Zr2FeGe2 [P4/mbm, #127]
functional: r²SCAN
formation energy per atom: -0.65 eV atom⁻¹

Na2CrTi2Te6 [P-1]
functional: r2SCAN+rVV10
formation energy per atom: -0.83 eV atom⁻¹

Y4PdAl [C2/c, #15]
functional: r²SCAN
formation energy per atom: -0.39 eV atom⁻¹

C18H20O8P2Pb [C2]
functional: r2SCAN+rVV10
formation energy per atom: -0.49 eV atom⁻¹

Ta3Mo(PO4)6 [R3, #146]
functional: r2SCAN+U
formation energy per atom: -2.73 eV atom⁻¹

Zr4Ni [C2/m]
functional: r²SCAN
formation energy per atom: -0.09 eV atom⁻¹

Hf4Ru3Cu [Pmmm, #47]
functional: r²SCAN
formation energy per atom: -0.66 eV atom⁻¹

Cs2RbPb2I7 [I4/mmm, #139]
functional: r2SCAN+rVV10
formation energy per atom: -1.22 eV atom⁻¹